Computed values

alpha-Al2O3 in R-3c, Ga on Al's site next to interstitial O, charge -1, spin 1/2, about C1 symmetry, nucleus: Al with 7 O at 1.86 to 2.15 Å, 1.98 Å from the atom with the most spin, mean of 2 alike
functional: PBEsol on HSE06 geometries
remark: this charge is never the stable one
²⁷Al nuclear quadrupole coupling constant (NQCC): 2.10 MHz
spin density integrated over the atom's Voronoi cell: -0.004 electrons

wurtzite aluminium nitride in P6_3mc, no. 186, complex of Zr substituting for Al and Zr substituting for Al (ZrAl–ZrAl), charge +1, spin 1/2, about Cs symmetry, nucleus: Al with 4 N at 1.86 to 1.90 Å, 3.15 Å from the atom with the most spin, mean of 2 alike
functional: DD-PBE0 on HSE06 geometries
²⁷Al nuclear quadrupole coupling constant (NQCC): -3.89 MHz
spin density integrated over the atom's Voronoi cell: 0.004 electrons